Fe2RuB3 in R32 was studied in HSE06 hybrid DFT, where its V/N equals 8.6 Å^3/atom.
Y3CoO in P4/mbm was studied in DFT (PBEsol), where its V/N equals 19.0 Å^3/atom.
Cu2C2N2TeSe in P3m1 was studied in vdW-DF3-opt1, where its V/N equals 21.2 Å^3/atom.
Within SevenNet-l3i5 (machine-learned potential), TiCo3Pt5 in Imm2 is found to have a V/N of 14.1 Å^3/atom.
Within optB88-vdW, Sr2TiPtO6 in Fm-3m is found to have a V/N of 12.4 Å^3/atom.
BaSrZnLaTe4 in P2/m was studied in r2SCAN meta-GGA, where its V/N equals 35.6 Å^3/atom.
Pt2Co2GeSi3 in Pm was studied in DFT (PBEsol), where its V/N equals 13.3 Å^3/atom.
AgNi6Au in P4/mmm was studied in PET-OMat-S (machine-learned potential), where its V/N equals 12.5 Å^3/atom.
Sc2CoAl4Ge2 in I4/mmm ((100) biaxial strain, ε = -3.6%) was studied in DFT (PBEsol), where its V/N equals 15.7 Å^3/atom.
BaSrGeS4 in P21/m was studied in DFT (PBEsol), where its V/N equals 25.8 Å^3/atom.
Within DFT (PBEsol), PrSCl in P4/nmm is found to have a V/N of 21.5 Å^3/atom.
Within HSE06 hybrid DFT, NbRu4Al3 in Cmmm (+0.8% biaxial strain in the (100) plane) is found to have a V/N of 13.9 Å^3/atom.
Within r2SCAN meta-GGA, PtFe15 in Pm-3m is found to have a V/N of 12.0 Å^3/atom.
MoRu5 in Cmmm ((001) biaxial strain, ε = -2%) was studied in r2SCAN meta-GGA, where its V/N equals 13.7 Å^3/atom.
Within LDA+SOC, ScCu5 in F-43m is found to have a V/N of 12.5 Å^3/atom.
Within DFT (PBEsol), CoPd4Ni2Cu in P4mm ((001) biaxial strain, ε = +1%) is found to have a V/N of 12.8 Å^3/atom.